Simulation summary

crystal & case & method & remark & result \\
\hline
parallel bilayer of PtS2 on GaS with its upper layer shifted 5/12 of the cell's long diagonal from AbbA AbC stacking & sites lettered from the bottom, anions in capitals, strained to a common lattice, AbbA BcA is at 1/3 & r2SCAN+rVV10 & not checked against measurements & stacking energy relative to AbbA BcA 9.94 meV per unit cell; vertical distance between the nearest atomic planes of adjacent layers 3.135 angstrom; electrostatic potential offset between vacuum plateaus (top minus bottom) -165.9 mV \\
AbbA CaB-stacked parallel PtSe$_2$-on-GaSe heterobilayer & stacking sequence read from the bottom up, capital letters denote anions, lattice-matched by strain & HSE06-D3(BJ) on r2SCAN+rVV10 geometries & not checked against measurements; sensitive to the layer spacing, which this method didn't relax & stacking energy relative to AbbA BcA 0.39 meV per unit cell \\